[PBEsol] AlTaO4 (C2/c): shortest Al–neighbor distance in the first coordination shell = 1.823 Å, maximum first-shell Al–neighbour separation r_max = 1.849 Å
[PBE] MnFeAlSb (P21): shortest Al–neighbor distance in the first coordination shell = 2.470 Å, maximum first-shell Al–neighbour separation r_max = 3.149 Å
[PBE] AlGa3O6 (Cm, no. 8): shortest Al–neighbor distance in the first coordination shell = 1.888 Å, maximum first-shell Al–neighbour separation r_max = 2.048 Å
[PBE] AlGa4As3Sb2 (Cm, no. 8): shortest Al–neighbor distance in the first coordination shell = 2.496 Å, maximum first-shell Al–neighbour separation r_max = 2.683 Å
[PBE] Ga2Al2As3Bi (Pm, no. 6): shortest Al–neighbor distance in the first coordination shell = 2.472 Å, maximum first-shell Al–neighbour separation r_max = 2.691 Å
[PBE] Ga4InAlN6 (Cm, no. 8): shortest Al–neighbor distance in the first coordination shell = 1.900 Å, maximum first-shell Al–neighbour separation r_max = 1.930 Å
[PBE] SnGaAlCd3O8 (Cm, no. 8): shortest Al–neighbor distance in the first coordination shell = 1.887 Å, maximum first-shell Al–neighbour separation r_max = 1.950 Å
[PBEsol] Al4GaP5 (Cm, no. 8): shortest Al–neighbor distance in the first coordination shell = 2.366 Å, maximum first-shell Al–neighbour separation r_max = 2.369 Å
[PBE+D3(BJ)] AlAuCl4 (C2/m, no. 12): shortest Al–neighbor distance in the first coordination shell = 2.316 Å, maximum first-shell Al–neighbour separation r_max = 2.365 Å
[PBE] CoCuAl (Pm): shortest Al–neighbor distance in the first coordination shell = 2.350 Å, maximum first-shell Al–neighbour separation r_max = 2.845 Å
[PBEsol] θ-Al2O3 (C2/m): shortest Al–neighbor distance in the first coordination shell = 1.761 Å, maximum first-shell Al–neighbour separation r_max = 2.000 Å
[PBE] AlGa6P2As5 (Cm, no. 8): shortest Al–neighbor distance in the first coordination shell = 2.393 Å, maximum first-shell Al–neighbour separation r_max = 2.478 Å
[PBE] AlGa2In3N6 (Cm, no. 8): shortest Al–neighbor distance in the first coordination shell = 1.908 Å, maximum first-shell Al–neighbour separation r_max = 2.008 Å
[PBEsol] Bi2FeAlO6 (C2/m): shortest Al–neighbor distance in the first coordination shell = 1.878 Å, maximum first-shell Al–neighbour separation r_max = 1.906 Å
[r2SCAN] η2-AlCu (C2/m): shortest Al–neighbor distance in the first coordination shell = 2.380 Å, maximum first-shell Al–neighbour separation r_max = 3.052 Å
[PBE] Ga2AlBAs4 (Pm): shortest Al–neighbor distance in the first coordination shell = 2.441 Å, maximum first-shell Al–neighbour separation r_max = 2.469 Å
[PBE] NbTaAl2O8 (Cm, no. 8): shortest Al–neighbor distance in the first coordination shell = 1.811 Å, maximum first-shell Al–neighbour separation r_max = 1.954 Å
[PBE] Al2Mg3N4 (C2/c, no. 15): shortest Al–neighbor distance in the first coordination shell = 1.878 Å, maximum first-shell Al–neighbour separation r_max = 1.946 Å
[LDA] Mg3Al4 (C2/m): shortest Al–neighbor distance in the first coordination shell = 2.885 Å, maximum first-shell Al–neighbour separation r_max = 3.077 Å
[r2SCAN] AlGa2SbAs2 (Cm, no. 8): shortest Al–neighbor distance in the first coordination shell = 2.459 Å, maximum first-shell Al–neighbour separation r_max = 2.664 Å
[PBEsol] AlGa5Sb6 (Cm, no. 8): shortest Al–neighbor distance in the first coordination shell = 2.661 Å, maximum first-shell Al–neighbour separation r_max = 2.668 Å
[r2SCAN] Al2GaYN4 (C2/m, no. 12): shortest Al–neighbor distance in the first coordination shell = 1.971 Å, maximum first-shell Al–neighbour separation r_max = 2.253 Å
[PBE] InGa4Al3N8 (Cm): shortest Al–neighbor distance in the first coordination shell = 1.907 Å, maximum first-shell Al–neighbour separation r_max = 1.949 Å
[PBEsol] Al2Ga3InN6 (Cm, no. 8): shortest Al–neighbor distance in the first coordination shell = 1.897 Å, maximum first-shell Al–neighbour separation r_max = 1.942 Å
[PBEsol] AlGa3P3As (Cm, no. 8): shortest Al–neighbor distance in the first coordination shell = 2.373 Å, maximum first-shell Al–neighbour separation r_max = 2.447 Å
[PBEsol] AlInSc2N4 (P2/m, no. 10): shortest Al–neighbor distance in the first coordination shell = 2.130 Å, maximum first-shell Al–neighbour separation r_max = 2.173 Å
[PBEsol] Al2Ga2P3As (Pm, no. 6): shortest Al–neighbor distance in the first coordination shell = 2.367 Å, maximum first-shell Al–neighbour separation r_max = 2.434 Å
[PBEsol] AlScO3 (Cm, no. 8): shortest Al–neighbor distance in the first coordination shell = 1.807 Å, maximum first-shell Al–neighbour separation r_max = 2.132 Å
[PBEsol] AlInY6N8 (C2/m, no. 12): shortest Al–neighbor distance in the first coordination shell = 2.188 Å, maximum first-shell Al–neighbour separation r_max = 2.261 Å
[PBE] Al3Ga (C2/m, no. 12): shortest Al–neighbor distance in the first coordination shell = 2.849 Å, maximum first-shell Al–neighbour separation r_max = 2.936 Å
[PBE] Al2GaIn2P5 (Cm, no. 8): shortest Al–neighbor distance in the first coordination shell = 2.371 Å, maximum first-shell Al–neighbour separation r_max = 2.417 Å
[PBEsol] AlInN2 (Cm, no. 8): shortest Al–neighbor distance in the first coordination shell = 1.869 Å, maximum first-shell Al–neighbour separation r_max = 1.965 Å